[HSE06 on r2SCAN geometries] low-density a-InGaZnO4 (ρ = 5.53 g/cm³), O atom (bonded to 2 In and 2 Ga at 1.88 to 2.34 Å), sample 3, generated by quenching, no defect introduced (remark: such values missed their lab check; a learned potential made the glass; the sign means little, as η is near 1): oxygen-17 quadrupolar coupling C_Q = -1.69 MHz